{"formula": "Co7Al", "sg": "Fm-3m", "case": "Ir substituting for Co (next to 12 Co), 1 in 28", "xc": "PBEsol", "density of states within about 0.4 eV of the Fermi level [states/eV per atom]": 1.392, "spin polarisation near the Fermi level [%]": -43.22, "net spin moment of the cell [μB]": 35.52, "largest spin moment on one atom [μB]": 1.509}
{"formula": "triclinic Sc3AuO6", "sg": "P-1", "case": "(100)-oriented surface, thickness t = 9.6 Å", "xc": "PBEsol", "ionization potential [eV]": 5.68}
{"formula": "rhombohedral GaAl5PAs5", "sg": "R3", "case": "neutral Al monovacancy (V_Al) (site 3 of 3), cell size N_atoms = 24", "xc": "SCAN", "calculated widest gap near the Fermi level [eV]": 1.358, "calculated gap between filled and empty levels [eV]": 0.000}
{"formula": "Sr3Ga3Si2SbO14", "sg": "P321", "case": "Cd substituting for Ga, 1 in 6", "xc": "HSE06", "calculated widest gap near the Fermi level [eV]": 3.838, "calculated gap between filled and empty levels [eV]": 1.094, "net spin moment of the cell [μB]": 1, "largest spin moment on one atom [μB]": 0.248}
{"formula": "trigonal Ru7Rh2Pt5", "sg": "P3m1", "case": "Au substituting for Pt (Au_Pt) (site 2 of 5), with 20% gold", "xc": "r2SCAN", "lattice constant a [Å]": 2.732, "lattice constant c [Å]": 31.18, "mean distance from the doped site to its 12 nearest neighbours [Å]": 2.833, "change in volume per atom [%]": 1.133}
{"formula": "rhombohedral Sc4Pd2Al", "sg": "R-3m", "case": "(0001)-oriented surface, thickness t = 22.0 Å", "xc": "r2SCAN+rVV10", "work function [eV]": 2.81}
{"formula": "monoclinic CsKO2", "sg": "C2/c", "case": "Sr substituting for K (Sr_K), sublattice concentration 1/8", "xc": "LDA", "remark": "doubtful: it includes the strain energy of another functional's geometry", "substitution energy [eV]": -0.15}
{"formula": "tetragonal RuIn2", "sg": "P4/mmm", "case": "neutral antisite In on the Ru sublattice (In_Ru), In-rich environment, 24 atoms per supercell", "xc": "MACE-MPA-0 (machine-learned potential)", "formation energy [eV]": 1.43}
{"formula": "tetragonal Fe4Co3Ni9", "sg": "P-4m2", "xc": "EAM (force field)", "shear modulus (Hill average) [GPa]": 65.15, "Young's modulus (Hill average) [GPa]": 172.1, "elastic constant C11 [GPa]": 197.8, "elastic constant C12 [GPa]": 140.7, "elastic constant C13 [GPa]": 140.7, "elastic constant C33 [GPa]": 197.9}
{"formula": "tetragonal IrRhGa8Al2", "sg": "I422", "xc": "vdW-DF3-opt1", "remark": "doubtful: it includes the strain energy of another functional's geometry", "formation energy [eV/atom]": -0.33}
{"formula": "tetragonal Sr2Cu", "sg": "I4/mcm", "case": "(101)-oriented surface, thickness t = 5.1 Å", "xc": "r2SCAN+SOC", "work function [eV]": 2.43}
{"formula": "monoclinic InAl3P4", "sg": "Pc", "xc": "HSE06", "lattice constant a [Å]": 7.558, "lattice constant b [Å]": 6.820, "lattice constant c [Å]": 7.567}
{"formula": "hexagonal YbAgBi", "sg": "P6_3mc", "case": "Pb substituting for Bi (Pb_Bi), sublattice concentration 1/12", "xc": "MS-PBEl", "remark": "doubtful: it includes the strain energy of another functional's geometry", "substitution energy [eV]": 0.41}
{"formula": "tetragonal CuPN2", "sg": "I-42d", "case": "vanadium substituting for Cu, sublattice concentration 1/8", "xc": "B3LYP", "calculated widest gap near the Fermi level [eV]": 1.235, "calculated gap between filled and empty levels [eV]": 1.192, "net spin moment of the cell [μB]": 4, "largest spin moment on one atom [μB]": 2.956}
{"formula": "cubic RhZnSb", "sg": "F-43m", "xc": "r2SCAN+rVV10+SOC", "density of states within about 0.4 eV of the Fermi level [states/eV per atom]": 0.511}
{"formula": "orthorhombic FeCoNi", "sg": "Pnma", "case": "(001)-oriented surface, thickness t = 14.9 Å", "xc": "HISS", "density of states within about 0.2 eV of the Fermi level [states/eV per atom]": 0.162, "spin polarisation near the Fermi level [%]": 20.06, "largest spin moment on one atom [μB]": 3.312}
{"formula": "cubic PtCo3Al4", "sg": "Im-3m", "xc": "PBEsol", "reflectance at 589 nm [%]": 40.01, "refractive index at 589 nm": 2.582, "extinction coefficient at 589 nm": 2.094, "refractive index at 193 nm": 2.328, "extinction coefficient at 193 nm": 2.307}
{"formula": "tetragonal Y4ScSe4", "sg": "I4/m", "xc": "PBEsol", "remark": "without LO-TO splitting", "highest zone-center phonon [cm-1]": 247}
{"formula": "W3Se5Te", "sg": "Cm", "xc": "r2SCAN+D3(BJ)", "lattice constant a [Å]": 13.50, "lattice constant b [Å]": 3.341, "lattice constant c [Å]": 10.23, "density [g/cm³]": 9.213, "mean distance to the nearest neighbour [Å]": 2.550, "β of the conventional cell [°]": 122.9}
{"formula": "Mg3Pt7", "sg": "C2/m", "xc": "SevenNet-0 (machine-learned potential)", "remark": "without LO-TO splitting", "highest zone-center phonon [cm-1]": 270}
{"formula": "tetragonal Cu8Sb", "sg": "I4/mmm", "xc": "PET-MAD-S 1.6 (machine-learned potential)", "elastic constant C44 [GPa]": 59.07, "Poisson's ratio (Hill average)": 0.343, "longitudinal speed of sound in a polycrystal [km/s]": 4.359, "transverse speed of sound in a polycrystal [km/s]": 2.130, "elastic Debye temperature [K]": 304.8}
{"formula": "Sc3As2", "sg": "Pnma", "case": "(010) surface, 5.8 Å film", "xc": "PBEsol", "work function [eV]": 3.56}
{"formula": "Ir7Pt", "sg": "Fm-3m", "case": "neutral Pt-on-Ir antisite (next to 10 Ir and 2 Pt), 32-atom cell", "xc": "LDA", "density of states within about 0.4 eV of the Fermi level [states/eV per atom]": 1.098}
{"formula": "monoclinic SnGeS2Se2", "sg": "P2_1/m", "case": "two-dimensional (2D) nanosheet, 1-layer slab", "xc": "r2SCAN", "remark": "doubtful: it includes the strain energy of another functional's geometry", "formation energy [eV/atom]": -0.29}
{"formula": "orthorhombic Mn5Ga6", "sg": "Immm", "case": "(001)-oriented surface, thickness t = 11.8 Å", "xc": "HSE12", "work function [eV]": 4.28}
{"formula": "cubic CrIr3", "sg": "Pm-3m", "xc": "PBEsol", "volume [Å³/atom]": 13.5}
{"formula": "orthorhombic Y3Si", "sg": "Pnma", "case": "(010)-oriented surface, thickness t = 13.6 Å", "xc": "r2SCAN+SOC", "work function [eV]": 2.99}
{"formula": "rhombohedral BaBiO3", "sg": "R-3", "case": "Mg substituting for Bi (site 1 of 2), 1 in 6", "xc": "HSE06", "substitution energy [eV]": -2.57}
{"formula": "rhombohedral MnCN2", "sg": "R-3m", "case": "Ge substituting for N (Ge_N), sublattice concentration 1/16", "xc": "PBEsol+DMFT", "largest lasting moment of a d shell in the paramagnet [μB]": 4.788, "largest instantaneous moment of a d shell [μB]": 4.810}
{"formula": "orthorhombic CuMnZrS4", "sg": "Imma", "xc": "LDA", "density of states within about 0.4 eV of the Fermi level [states/eV per atom]": 0.346, "spin polarisation near the Fermi level [%]": 57.89, "largest spin moment on one atom [μB]": 3.972}
{"formula": "Ru2CoNiGe4", "sg": "Cm", "xc": "PBEsol", "bulk modulus [GPa]": 178}
{"formula": "monoclinic La3Ag3Zn8", "sg": "C2/m", "case": "neutral La monovacancy (V_La) (site 2 of 2), cell size N_atoms = 28", "xc": "r2SCAN", "density of states within about 0.4 eV of the Fermi level [states/eV per atom]": 0.537}